| compound | symmetry | system | functional | remark | result |
|---|---|---|---|---|---|
| gas-phase ion-pair formation e⁻ + ZrCl3(acac) → ZrCl3⁺ + acac⁻ + e⁻ | - | acac: acetylacetonato | B2GP-PLYP-D3(BJ)//ωB97X-D3(BJ) | not checked against measurements | thermochemical threshold at 0 K 10.39 eV |
| a-Si3N4 surface bearing 4.3 NH2 groups and 4.3 NH groups per nm² | - | reaction N-H* + MoO2Br2 → N-MoO2Br* + HBr at a full inhibitor layer of acetylacetone (enol) (bound by Hacac + NH2* → C5H7O2* + NH3; 3.4 per nm²), 1.16 nm² supercell, gas pressure 10 Pa | transition-state theory on optB88-vdW//r2SCAN+rVV10 | not checked against measurements; a higher saddle may lie on the way; an unconfirmed saddle; its edge-sharing tetrahedra may be unusually reactive; one patch of a glass that a learned potential made; other bonds change too; the slab has a lower form; with estimated vibrations | log10 k_r (reverse reaction, k_r in s⁻¹) at 400 °C 4.7 |
| TiSi2 (titanium disilicide) | Fddd | unsupported nanowire of diameter 0.47 nm with its axis along [100], made, with a the shortest axis and c the longest, 6 atoms per repeat, as Ti2Si4, in a competing spin state with moments of up to 0.34 μB that sum to 0.34 μB | PBEsol on rescaled r2SCAN geometries | partly reconstructed from the ideal cut | energy per 6-atom cell above the magnetic state with local moments of up to 1.07 μB totaling 1.54 μB 0.049 eV |
| amorphous In-Ga-O with In:Ga = 1:5 | - | O atom (bonded to 2 In and 1 Ga; 1.67 Å from the defect) at an O vacancy holding two H (charge +2; as one H on metal and a hydroxyl; the missing O was bonded to 1 In and 3 Ga; nearest metals Ga at 1.9 Å, Ga at 2.2 Å, Ga at 2.3 Å, In at 2.5 Å and Ga at 3.6 Å) | HSE06 on r2SCAN geometries | such values missed their lab check; a learned potential made the glass | C_Q(¹⁷O) 4.34 MHz |